In-Zn-O in the amorphous phase (In:Zn at. ratio 1:1), O atom (bonded to 2 In and 2 Zn at 2.03 to 2.20 Å), quenched structure 7, no defects by DFT-r2SCAN (remark: such values missed their lab check; a learned potential made the glass) → C_Q (e²qQ/h) of ¹⁷O -2.71 MHz, ηQ 0.67
platinum dialuminide (Fm-3m, no. 225), fluorite structure, (111)[1-10] shear, other stress components relaxed by RPBE → τ_true(γ = 1.4%) 0.47 GPa, τ_true(γ = 3.5%) 1.15 GPa, τ_true(γ = 7%) 2.13 GPa, τ_true(γ = 8.8%) 2.44 GPa
perovskite compound PbTiO3, Cm phase under +2% (111) epitaxial strain by r²SCAN+rVV10 (remark: not checked against measurements) → effective number of neighbours coordinating titanium 4.8, maximum titanium offset with respect to its site in the ideal structure 0.30 Å, maximum oxygen offset with respect to its site in the ideal structure 0.02 Å
wurtzite ZnS with Ca on 25% of the cation sites, stress-free, one quasi-random Zn36Ca12S48 cell, single domain by DFT-PBEsol (remark: not checked against measurements) → thin-film piezoelectric coefficient d33,f along c, substrate-clamped 9.10 pm/V